Computed values

## Cs2PdCl2F2 in Cmmm
r²SCAN+rVV10 shifted to the HSE06 gap results
direct-transition absorption onset at α = 1 × 10⁴ cm⁻¹: 4.21 eV
calculated absorption onset energy minus bandgap: 0.75 eV
direct-transition absorption onset at α = 10 × 10⁴ cm⁻¹: 5.22 eV
optical absorption coefficient for vertical transitions at a wavelength of 589 nm: 0.00 per μm
photovoltaic efficiency limit of a 0.5 μm film from direct optical transitions: 0.2 %

## AcTh2GeN5 in I4/mcm
r²SCAN shifted to the HSE06 gap results
direct-transition absorption onset at α = 1 × 10⁴ cm⁻¹: 2.81 eV
calculated absorption onset energy minus bandgap: 0.04 eV
direct-transition absorption onset at α = 10 × 10⁴ cm⁻¹: 3.73 eV
optical absorption coefficient for vertical transitions at a wavelength of 589 nm: 0.00 per μm
photovoltaic efficiency limit of a 0.5 μm film from direct optical transitions: 5.6 %

## Ba2HOAt in C2/m
r²SCAN shifted to the HSE06 gap with spin–orbit coupling results
direct-transition absorption onset at α = 1 × 10⁴ cm⁻¹: 3.85 eV
calculated absorption onset energy minus bandgap: 0.05 eV
direct-transition absorption onset at α = 10 × 10⁴ cm⁻¹: 4.25 eV
optical absorption coefficient for vertical transitions at a wavelength of 589 nm: 0.00 per μm
photovoltaic efficiency limit of a 0.5 μm film from direct optical transitions: 0.2 %

## Na3Li2AgCl6 in C2/m
r²SCAN shifted to the HSE06 gap results
direct-transition absorption onset at α = 1 × 10⁴ cm⁻¹: 5.88 eV
calculated absorption onset energy minus bandgap: 0.90 eV
direct-transition absorption onset at α = 10 × 10⁴ cm⁻¹: 6.89 eV
optical absorption coefficient for vertical transitions at a wavelength of 589 nm: 0.00 per μm
photovoltaic efficiency limit of a 0.5 μm film from direct optical transitions: 0.0 %